Q: What does r2SCAN+rVV10 on r2SCAN geometries give for Ca interstitial in a-AlN (Fermi level at mid-gap) (remark: not checked against measurements; a learned potential made the glass)?
A: The charge state with the lowest formation energy is 2 e.

Task: estimate the PBEsol on r2SCAN geometries result for Cd interstitial in a-SiO₂ (Fermi level at mid-gap) (remark: not checked against measurements; a learned potential made the glass; no lower charge was tried).
Answer: charge state with the lowest formation energy 0.00 e